First-principles data

- monoclinic Sc2Ti2O7 (C2/m, monoclinic): GGA-PBEsol computed band gap 3.7 eV